DFT results

low quartz (silicon(IV) oxide), P substituting for Si paired with B substituting for Si, charge -1, spin 1/2, about C1 symmetry, nucleus: Si with 4 O at 1.60 to 1.63 Å, 3.13 Å from the atom with the most spin / DD-PBE0 on HSE06 geometries (remark: this charge is never the stable one) / Voronoi spin population of the atom: 0.008 electrons